Computed values

Compound; Symmetry; Case; Method; E_vac − E_F [eV]
LaO; Fm-3m; (110) surface, 7.2 Å film; PBE; 2.36